crystal; symmetry; case; functional; remark; result
Si0.5Ge0.5(100)(2×1) with two H per dimer (one on each atom); -; etch step (*Ge)2(*SiH)Ge• + F2(g) → (*Ge)2(*SiH)GeF + F(g) (the dangling bond taking F from F2), cell area 1.22 nm²; r²SCAN+rVV10; "this method missed its lab check on barriers; no saddle was found; one random arrangement of the alloy; semilocal DFT tends to lower or remove radicals' barriers"; forward barrier from the starting geometry of the path 0.00 eV
H-terminated Si(100)-(2×1) (one H per dimer atom); -; band of the bend of SiH bonded to three Si (8 modes per cell) at the reacting site after the step Si-H* + Hf(MeCp)2Me(OMe) → Si-Hf(MeCp)2(OMe)* + CH4, 1.2 nm² surface cell; rev-vdW-DF2; "not checked against measurements; the product may have lower forms"; IR intensity per cell with the field normal to the surface 1.3 km/mol
3C-silicon carbide; F-43m; defect pair of a H interstitial and a C-site vacancy, 3C polytype, charge 0, C2v symmetry, local vibrational mode: the highest of 2, an asymmetric Si-H-Si stretch; RPBE at r²SCAN's lattice; rough, as the stretch pulls hard on its neighbours; harmonic frequency 1379 cm⁻¹
Rh_i in amorphous Zn2SiO4; -; q = +2, midgap Fermi level, mean over the most stable site in each supercell; DD-PBE0 on r²SCAN geometries; "not checked against measurements; a learned potential made the glass"; solution energy relative to an isolated Rh atom -3.39 eV